Simulation summary

With r2SCAN, we obtain for the (0001) surface of V2Mn4Al3 (P-3m1) a workfunction of 4.46 eV.

With r2SCAN, we obtain for the (110) Mo₂O₆Ta surface (#136) a valence band maximum below the vacuum level of 5.30 eV.

With G0W0 with spin-orbit coupling, we obtain for BiO₃Sc (#161) a calculated VBM–CBM gap of 4.32 eV.

Calculations on the (113) surface of Fe3Pd8 (C2/m) with r2SCAN yield a workfunction of 4.82 eV.